Simulation summary

r2SCAN+U gives SrCo3(PO4)3 (Imma) a magnetic moment of 0.00 μB per atom.

r²SCAN predicts that Rb2Li2PuO6 (R-3m) has a magnetic moment of 0.00 μB per atom.